Simulation summary

We ran r2SCAN+rVV10 on As8 Ga1 In7 in F-43m and found that its lattice thermal conductivity κ_a at 300 K from r2SCAN BTE calculations is 17.34 W/(m·K), its lattice thermal cond. κ_latt ∥ b (T = 300 K, r2SCAN, Boltzmann eq.) is 17.34 W/(m·K), its phonon thermal conductivity along the c axis at 300 K from r2SCAN Boltzmann transport calculations is 17.34 W/(m·K), its MFP below which phonons contribute 50% of κ_lat at 300 K (r²SCAN, BTE) is 326.6 nm, its isotropic average of the lattice thermal conductivity tensor at 300 K without isotopic disorder (phonon Boltzmann equation, r2SCAN meta-GGA) is 17.38 W/(m·K) and its fractional four-phonon contribution to the inverse lifetime of heat-carrying phonons at 300 K from Boltzmann transport theory at the r2SCAN level is 18.9 %. We ran DFT (r2SCAN) on α-Mg2V2O7 and found that its lattice thermal conductivity κ_a at 300 K from r2SCAN BTE calculations is 6.63 W/(m·K), its lattice thermal cond. κ_latt ∥ b (T = 300 K, r2SCAN, Boltzmann eq.) is 7.38 W/(m·K), its phonon thermal conductivity along the c axis at 300 K from r2SCAN Boltzmann transport calculations is 6.58 W/(m·K), its MFP below which phonons contribute 50% of κ_lat at 300 K (r²SCAN, BTE) is 52.7 nm, its isotropic average of the lattice thermal conductivity tensor at 300 K without isotopic disorder (phonon Boltzmann equation, r2SCAN meta-GGA) is 6.96 W/(m·K) and its fractional four-phonon contribution to the inverse lifetime of heat-carrying phonons at 300 K from Boltzmann transport theory at the r2SCAN level is 3.8 %.